CuAsN2 [No. 122] by GGA-PBEsol => bulk elastic modulus 168 GPa
Ni9Fe2Cr [No. 123] by MACE-MPA-0 (machine-learned potential) => bulk elastic modulus 206 GPa
Al5InNAs5 [No. 25] by SevenNet-l3i5+D3(BJ) (machine-learned potential) => bulk elastic modulus 78 GPa
ordered Lu2In0.5Ga0.5N [No. 187], on the lattice of Y4InGaN2 by r²SCAN => bulk elastic modulus 68 GPa
Sn2AuSb3 [No. 9] by PET-OMat-S (machine-learned potential) => bulk elastic modulus 40 GPa
Al6Cu2NiPt [No. 156] by EAM (force field) => bulk elastic modulus 85 GPa
ordered Ga0.625Al0.375P0.125Sb0.875 [No. 25] by PET-OMAD-S (machine-learned potential) => bulk elastic modulus 52 GPa
FeNaK2Br6 [No. 225] by GGA-PBEsol (remark: not the ground state) => bulk elastic modulus 20 GPa
BaWO4 [I41/amd] by r²SCAN => bulk elastic modulus 58 GPa; vs lab value: BaWO4 (I41/a): bulk modulus = 57 GPa
SnCd4Se5 [No. 166] by PET-OMat-S (machine-learned potential) => bulk elastic modulus 56 GPa
SnIn3Sc3Se8 [No. 166] by MACE-MPA-0 (machine-learned potential) => bulk elastic modulus 32 GPa
Cu3Au-type Ir3Nb by r²SCAN => bulk elastic modulus 338 GPa
AlCo4Ta3 [No. 123] by MACE-MPA-0 (machine-learned potential) => bulk elastic modulus 223 GPa
HgSr2Ge [No. 123], P4/mmm order with 67% unlike pairs by GGA-PBEsol => bulk elastic modulus 38 GPa
Fe3Co2PdNi6 [Pmm2] by MACE-MPA-0 (machine-learned potential) => bulk elastic modulus 195 GPa
ordered In0.2Al0.8Sb0.4As0.6 [No. 119] by HSE06 => bulk elastic modulus 63 GPa